r²SCAN with HSE06 band edges run on HfZrO4 in Cmmm, Re on Zr's site (remark: such peaks were too low in GaN) finished: PL band maximum ħω_max for radiative capture of a CBM electron in charge state +1 = 1.88 eV
LAK on r²SCAN geometries run on In-Ga-O in the amorphous phase (In:Ga at. ratio 2:1), O atom (bonded to 3 In and 1 Ga; 2.87 Å from the defect) at two interstitial H from a split H2 (charge 0; as one H on metal and a hydroxyl; the metals nearest to either H are In at 1.7 Å, Ga at 2.5 Å, In at 2.7 Å, In at 2.8 Å and In at 3.0 Å) (remark: such values missed their lab check; a learned potential made the glass) finished: oxygen-17 quadrupolar coupling C_Q = 2.03 MHz
PBEsol ΔSCF on HSE06 geometries run on Al2O3 on Ge(001), added F atom (bonded to 1 Ge at 1.77 Å; 0.8 Å into the amorphous Al2O3 from the interface) at a Ge dangling bond (backed by three Ge) with added F (charge 0; 0.4 Å into the amorphous Al2O3 from the interface) in a stack (remark: atoms' shifts narrowly missed their lab check; one small model of the interface; the defect has rebonded away from its first site) finished: F 1s BE (vs. Ge VBM, calibrated to one measured peak) = 683.88 eV
PBE0-D3(BJ)/SMD//B3LYP-D4 run on oxidation of Si(SiH3)F2-H at its Si-H bond by H2O2 with F⁻ ions in aqueous solution (cluster model of Si), 3 further explicit waters, etchant at 1 mol/L, its parts already together, multistep oxidation (remark: this method missed its lab check; the change with temperature is unreliable) finished: common logarithm of the transition-state theory (TST) rate per bond per second with 1 molar pre-associated etchant at 80 °C = 4.1
r²SCAN-D4/SMD//B3LYP-D4 run on Sn-O bond scission by aqueous OH⁻ in SnF3-OSi(OH)3 (a model cluster for Sn silicate), 3 further explicit waters, etchant at 1 mol/L, hydrolysis (remark: this method missed its lab check; the change with temperature is unreliable; the metal has fewer neighbors than in many solids, so may react far more easily than its film; the metal may hold too few waters; ωB97M-V's barriers on metals are below measured ones; forms with a further bridge, which can be much lower, were left out) finished: log10(k_Eyring/s⁻¹) per bond at 80 °C with 1 mol/L etchant = 5.2
PBEsol on r²SCAN+rVV10 geometries run on zero-bias junction of w-Al0.67Sc0.33N(0001) with Ti-terminated TiN(111) on both sides, 8 cation planes thick, ordered alloy with zigzag chains of the rarer cation, rock-salt TiN strained to fit the film, abrupt single-domain model, with Hf in place of all the outermost cations at its top interface, at the top electrode (remark: the same calculation in r2SCAN+rVV10 missed its lab check; the electrode is strained by up to 5.6%; includes any change in the interface's bonding) finished: electron barrier with polarization pointing away from the electrode minus that with it pointing toward the electrode = -0.13 eV
LAK on r²SCAN geometries run on amorphous In-Ga-Zn oxide (In:Ga:Zn = 3:2:1), Zn atom (bonded to 4 O at 1.97 to 2.04 Å), defect-free, quenched sample 8 (remark: such values missed their lab check; a learned potential made the glass) finished: ⁶⁷Zn quadrupolar coupling constant C_Q = -19.6 MHz
DD-RSH-CAM run on MgAl2O4 spinel in Fd-3m, Ru on Al's site (remark: less sure for a partly filled d or f shell; the host's gap may be too wide) finished: (+/2+) thermodynamic transition level above the valence band edge = 2.31 eV, (+/2+) thermodynamic transition level below the conduction band edge = 6.92 eV, (0/+) thermodynamic transition level above the valence band edge = 4.01 eV, donor ionization energy (0/+) = 5.23 eV, acceptor ionization energy (-/0) = 5.78 eV, (-/0) thermodynamic transition level below the conduction band edge = 3.46 eV
HSE06 ΔSCF on r²SCAN+rVV10 geometries run on a-Al2O3 (7.2 OH/nm²), C atom (bonded to H, 2 C and Co; one of 5 alike) of intact adsorbed CoCp(CO)2, coverage 0.90 per nm² (remark: not checked against measurements; one small patch, and a learned potential made the glass; the surface is metastable, as it has a lower form) finished: core-level C 1s binding-energy shift (relative to C bonded to H, 2 C and Co in gaseous CoCp(CO)2) = -0.10 eV
r²SCAN+rVV10 run on pristine (2×2) adatom–rest-atom Si(111) slab after HF adsorption at 7.8 per nm², 1.53 nm² cell (remark: a rebuilt layer, which a real surface needn't reach) finished: pre-modification mean Bader charge, lifted surface Si bonded to 3 added F = -0.13 e, mean Si–Si back-bond length before modification (intact bonds, lifted surface Si bonded to 3 added F) = 2.403 Å, ⟨d_Si–Si⟩ of intact back bonds on the modified surface (lifted surface Si bearing 3 added F) = 2.335 Å
r²SCAN with half a core hole run on amorphous In-Ga-Zn oxide (In:Ga:Zn = 3:1:1), O atom (neighbours Zn at 1.94 Å (which has 4 O), Zn at 1.96 Å (4 O), In at 2.09 Å (6 O), In at 2.29 Å (5 O)), defect-free, quenched sample 6, 1 eV broadening, energy scale calibrated to ZnO's measured peak (remark: such values missed their lab check; a learned potential made the glass) finished: leading-edge position of the O K-edge XAS at σ_abs = 0.25 Mb = 531.68 eV, O K-edge XAS centroid (528–548 eV) = 538.81 eV, O K-edge XANES peak energy (peak 1 of 3) = 534.6 eV, O K-edge absorption peak energy (2nd of 3 peaks) = 537.6 eV, oxygen K-edge NEXAFS peak position (3rd peak out of 3) = 544.7 eV
r2SCAN meta-GGA run on tantalum mononitride (TaN) in P-62m, #189, vacancy-assisted Cu migration, on Ta's site, paired with a vacancy of Ta finished: Bader charge of Cu in the lowest-energy configuration = 0.54 e, Cu magnetic moment in the lowest-energy configuration = 0 μ_B, relaxation volume in the lowest-energy state = -5.0 Å^3, closest Cu-N contact in the lowest-energy structure = 2.04 Å
r2SCAN meta-GGA run on amorphous oxide with a metal composition of In:Ga:Zn = 5:1:3, In atom (bonded to 6 O; 2.33 Å from the defect) at interstitial H (charge -1; as a hydroxyl; nearest metals In at 2.3 Å, Zn at 2.5 Å, In at 2.5 Å, In at 2.7 Å and Zn at 3.0 Å) (remark: not checked against measurements; a learned potential made the glass; metals trap two of the electrons, and in HSE06 such forms are almost never as stable as charge +1; includes a lasting rearrangement of the glass; without the cell's charged background, about 0.2 eV higher per unit of positive charge; with the core hole its sign may differ) finished: In 1s binding energy shift without final-state effects, relative to the In average in the defect-free film = 0.17 eV, initial-state In 1s core-level binding energy shift relative to the same atom in the defect-free structure = 0.21 eV
r²SCAN + one-dimensional multiphonon theory with HSE06 coupling run on anatase TiO2 in I41/amd, Zn on Ti's site, net spin 1 μB at charge +1 and 0 μB at charge 0 (remark: the same atoms are lower as another defect; the host also self-traps holes; from an extrapolated curve; such values missed their lab check badly, and real capture can be far faster) finished: direct multiphonon-emission cross section for valence-band hole capture at room temperature, q = 0 = 5.9e-17 cm²
harmonic transition-state theory on rev-vdW-DF2 run on reaction MoO2(acac)2* → MoO2(CH3C(O)CC(CH3)O)(acac)* + H* on Mo(110) precovered with 1.1 acac per nm², 1.75 nm² cell, acac: acetylacetonate (remark: this method missed its lab check on clean surfaces' barriers; the program warned about an electronic state; the barrier may be far too high, as the path may not begin at the reactant's lowest pose; the search may have missed a lower arrangement of the layer; may be too fast, as any rise to the separated fragments isn't counted) finished: 200 °C forward rate constant, log10(k/s⁻¹) = 5.0, 300 °C forward rate constant, log10(k/s⁻¹) = 6.4, 400 °C forward rate constant, log10(k/s⁻¹) = 7.4
optB88-vdW//rev-vdW-DF2 run on atomic H adsorbed on Al-terminated γ-TiAl(110) precovered with 3.7 CH3CH(CH3)O per nm², 1.37 nm² cell (remark: the same calculation in rev-vdW-DF2 missed its lab check on clean surfaces; the search may have missed a lower arrangement of the layer) finished: formation energy relative to H2(g) = -0.73 eV, weakening of adsorption relative to the clean surface (positive if weaker) = -0.18 eV